Computed values

Compound; Space group; Functional; Result
rhombohedral K6InSn2; No. 166; r²SCAN; density of states at the Fermi energy including spin-orbit interaction 0.36 per eV per atom
MnAu; P4/mmm; r²SCAN; density of states at the Fermi energy including spin-orbit interaction 0.34 per eV per atom
tetragonal CaAu2ZnGa; No. 119; r²SCAN; density of states at the Fermi energy including spin-orbit interaction 0.44 per eV per atom
monoclinic Ta2V3C4; No. 12; r²SCAN; "density of states at the Fermi energy including spin-orbit interaction 0.41 per eV per atom; cohesive energy with SOC 7.19 eV atom⁻¹"
TaRu; Cmmm; r²SCAN; "density of states at the Fermi energy including spin-orbit interaction 0.80 per eV per atom; cohesive energy with SOC 7.19 eV atom⁻¹"
monoclinic Cs3PaPu2S6; No. 12; r²SCAN+rVV10; density of states at the Fermi energy including spin-orbit interaction 0.68 per eV per atom
orthorhombic Zr4IrCu; No. 65; r²SCAN; "density of states at the Fermi energy including spin-orbit interaction 0.43 per eV per atom; cohesive energy with SOC 5.86 eV atom⁻¹"
hexagonal Mg4NiIrIn2; No. 187; r²SCAN; density of states at the Fermi energy including spin-orbit interaction 0.55 per eV per atom
Sn6SbSe3S2; C2/m; r²SCAN+rVV10; density of states at the Fermi energy including spin-orbit interaction 0.28 per eV per atom
V2W3Cr4; P-3m1; r²SCAN; "density of states at the Fermi energy including spin-orbit interaction 0.48 per eV per atom; cohesive energy with SOC 5.04 eV atom⁻¹"
monoclinic TaSeBr; No. 12; r²SCAN+rVV10; density of states at the Fermi energy including spin-orbit interaction 0.28 per eV per atom
CaNiSb2; P4/nmm; r²SCAN; density of states at the Fermi energy including spin-orbit interaction 0.55 per eV per atom
triclinic MnPd7Au4; No. 2; r²SCAN; density of states at the Fermi energy including spin-orbit interaction 0.48 per eV per atom
orthorhombic CaRhBi3; No. 38; r²SCAN+rVV10; density of states at the Fermi energy including spin-orbit interaction 0.50 per eV per atom
tetragonal BaTaRuAs2; No. 119; r²SCAN; density of states at the Fermi energy including spin-orbit interaction 0.49 per eV per atom
hexagonal MgAu5; No. 189; r²SCAN; density of states at the Fermi energy including spin-orbit interaction 0.27 per eV per atom
Ti4C3Bi; R-3m; r²SCAN; density of states at the Fermi energy including spin-orbit interaction 0.49 per eV per atom
trigonal ordered Mg0.5Zn1.5PtSi; No. 156; r²SCAN; "density of states at the Fermi energy including spin-orbit interaction 0.22 per eV per atom; cohesive energy with SOC 3.66 eV atom⁻¹"
Sr2Pt4Zn3Sb; P-4m2; r²SCAN; density of states at the Fermi energy including spin-orbit interaction 0.34 per eV per atom
rhombohedral Y2BiSe; No. 166; r²SCAN+rVV10; density of states at the Fermi energy including spin-orbit interaction 0.42 per eV per atom
Ti2MnNiPt2Ga2; P-4m2; r²SCAN; density of states at the Fermi energy including spin-orbit interaction 0.61 per eV per atom
rhombohedral CaMgAu4Zn2; No. 166; r²SCAN; density of states at the Fermi energy including spin-orbit interaction 0.32 per eV per atom
Ag3ReBr6Cl2; C2/m; r²SCAN+rVV10; density of states at the Fermi energy including spin-orbit interaction 0.37 per eV per atom
cubic HfTiMnIr; No. 216; r²SCAN; "density of states at the Fermi energy including spin-orbit interaction 0.16 per eV per atom; cohesive energy with SOC 5.69 eV atom⁻¹"
triclinic Sc3TaMn8; No. 1; r²SCAN; "density of states at the Fermi energy including spin-orbit interaction 0.75 per eV per atom; cohesive energy with SOC 3.86 eV atom⁻¹"
Sr2PtZn7; P-4m2; r²SCAN; density of states at the Fermi energy including spin-orbit interaction 0.45 per eV per atom
tetragonal MgHfGa6; No. 123; r²SCAN; density of states at the Fermi energy including spin-orbit interaction 0.35 per eV per atom
monoclinic YIrAl11; No. 12; r²SCAN; "density of states at the Fermi energy including spin-orbit interaction 0.39 per eV per atom; cohesive energy with SOC 4.15 eV atom⁻¹"
orthorhombic LaIrAl; No. 62; r²SCAN; "density of states at the Fermi energy including spin-orbit interaction 0.56 per eV per atom; cohesive energy with SOC 5.47 eV atom⁻¹"
hexagonal La3Rh2PtIn3; No. 189; r²SCAN; density of states at the Fermi energy including spin-orbit interaction 0.57 per eV per atom
tetragonal PdAu2Zn3; No. 123; r²SCAN; density of states at the Fermi energy including spin-orbit interaction 0.28 per eV per atom
La4Te3S; Cmmm; r²SCAN+rVV10; density of states at the Fermi energy including spin-orbit interaction 0.42 per eV per atom